Computed values

crystal; symmetry; case; method; volume per atom [Å^3/atom]
SrLaAgZn; Pm; Pm order with 75% unlike pairs; r²SCAN; 29.5